Simulation summary

With one-shot HSE06 on r2SCAN+rVV10 orbitals and geometries, we obtain for an unsupported (100) thin film of polar orthorhombic HfO$_{2}$ (space group Pmn21) with a thickness of 5 metal-atom layers (Miller indices referred to a 3.4 × 5.1 × 3.8 Å cell, clean surface) (remark: this method missed its lab check; the k-mesh can miss a band edge) an ionisation energy (from the bulk band edge, mean of both faces) of 6.38 eV.
With HSE06 on r2SCAN+rVV10 geometries, we obtain for a free-standing (110) slab of tetragonal (P42/nmc) ZrO$_{2}$ with 2 cation layers (Miller indices based on a 3.6 × 3.6 × 5.2 Å unit cell, in-plane lattice constants relaxed with symmetry imposed, areas taken before relaxation, unpassivated) (remark: not checked against measurements; the film left that phase as it relaxed, and what it became depends on the search; the k-mesh can miss a band edge) an ionisation energy (mean of both faces) of 6.75 eV, an electron affinity (mean of both faces) of 3.67 eV and a calculated band gap (counting any surface states) of 3.08 eV.